{"formula": "CeBr₃ (cerium(III) bromide)", "sg": "P6₃/m", "xc": "r2SCAN+U", "field gradient Vzz (Br) [×10²¹ V/m²]": -9.67, "field gradient's asymmetry (Br)": 0.49, "quadrupole coupling size (Br) [MHz]": 72.2, "highest NQR line (Br) [MHz]": 37.5}
{"formula": "Y2ScRh3", "sg": "P4/mmm", "xc": "DFT (r2SCAN)", "field gradient Vzz (Y) [×10²¹ V/m²]": -2.55, "field gradient's asymmetry (Y)": 0.00, "field gradient Vzz (Sc) [×10²¹ V/m²]": 0.14, "field gradient's asymmetry (Sc)": 0.00, "quadrupole coupling size (Sc) [MHz]": 0.745, "highest NQR line (Sc) [MHz]": 0.160}
{"formula": "MgWNi₁₄", "sg": "P4/mmm", "xc": "DFT (r2SCAN)", "field gradient Vzz (Mg) [×10²¹ V/m²]": 0.01, "field gradient Vzz (W) [×10²¹ V/m²]": -2.93, "field gradient's asymmetry (W)": 0.00}
{"formula": "Ti₁₀Si₃Sb₃", "sg": "P6̄2m", "xc": "DFT (r2SCAN)", "field gradient Vzz (Si) [×10²¹ V/m²]": 3.25, "field gradient's asymmetry (Si)": 0.84, "field gradient Vzz (Sb) [×10²¹ V/m²]": -12.4, "field gradient's asymmetry (Sb)": 0.99, "quadrupole coupling size (Sb) [MHz]": 163, "highest NQR line (Sb) [MHz]": 43.2}
{"formula": "Cs5U2S4AtCl8", "sg": "Immm", "xc": "r2SCAN+rVV10", "field gradient Vzz (S) [×10²¹ V/m²]": 23.7, "field gradient's asymmetry (S)": 0.05, "quadrupole coupling size (S) [MHz]": 39.8, "highest NQR line (S) [MHz]": 19.9, "field gradient Vzz (At) [×10²¹ V/m²]": -2.14, "field gradient's asymmetry (At)": 0.32}
{"formula": "Mg₅HfRh₆", "sg": "Cmmm", "xc": "DFT (r2SCAN)", "field gradient Vzz (Hf) [×10²¹ V/m²]": -0.77, "field gradient's asymmetry (Hf)": 0.53, "quadrupole coupling size (Hf) [MHz]": 62.6, "highest NQR line (Hf) [MHz]": 13.0}
{"formula": "Au5ZnAl2", "sg": "C2/c", "xc": "DFT (r2SCAN)", "field gradient Vzz (Zn) [×10²¹ V/m²]": -7.97, "field gradient's asymmetry (Zn)": 0.65, "quadrupole coupling size (Zn) [MHz]": 23.5, "highest NQR line (Zn) [MHz]": 6.60, "field gradient Vzz (Al) [×10²¹ V/m²]": 1.22, "field gradient's asymmetry (Al)": 0.97}
{"formula": "NaNpTaO₆", "sg": "P3̄1c", "xc": "r2SCAN+U", "field gradient Vzz (Na) [×10²¹ V/m²]": 0.093, "field gradient's asymmetry (Na)": 0.00, "quadrupole coupling size (Na) [MHz]": 0.233, "highest NQR line (Na) [MHz]": 0.116, "field gradient Vzz (Ta) [×10²¹ V/m²]": 12.2, "field gradient's asymmetry (Ta)": 0.00}
{"formula": "C₁₅H₁₅NO₃", "sg": "P2₁", "xc": "r2SCAN+rVV10", "field gradient Vzz (N) [×10²¹ V/m²]": -10.3, "field gradient's asymmetry (N)": 0.06, "quadrupole coupling size (N) [MHz]": 5.10, "highest NQR line (N) [MHz]": 3.90}
{"formula": "Pa₂AgAl₃", "sg": "P6₃/mmc", "xc": "DFT (r2SCAN)", "field gradient Vzz (Ag) [×10²¹ V/m²]": 3.04, "field gradient's asymmetry (Ag)": 0.03, "field gradient Vzz (Al) [×10²¹ V/m²]": 1.85, "field gradient's asymmetry (Al)": 0.06, "quadrupole coupling size (Al) [MHz]": 6.56, "highest NQR line (Al) [MHz]": 1.97}
{"formula": "NiIr₂", "sg": "Cmcm", "xc": "DFT (r2SCAN)", "field gradient Vzz (Ni) [×10²¹ V/m²]": 2.85, "field gradient's asymmetry (Ni)": 0.48, "quadrupole coupling size (Ni) [MHz]": 11.2, "highest NQR line (Ni) [MHz]": 5.79}
{"formula": "Cu₂Au₄Al₃", "sg": "C2/c", "xc": "DFT (r2SCAN)", "field gradient Vzz (Cu) [×10²¹ V/m²]": -2.35, "field gradient's asymmetry (Cu)": 0.39, "quadrupole coupling size (Cu) [MHz]": 12.5, "highest NQR line (Cu) [MHz]": 6.40}